YCuOS (space group No. 166) / MACE-MPA-0 (machine-learned potential) / volume: 15.9 Å³ per atom
GeSiS4 (space group No. 82) / DFT-r2SCAN / volume: 23.2 Å³ per atom
ScPtBi (space group F-43m) / DFT-PBEsol / volume: 22.3 Å³ per atom
Ba2Ag (space group I4/mcm) / vdW-DF3-opt1 / volume: 40.6 Å³ per atom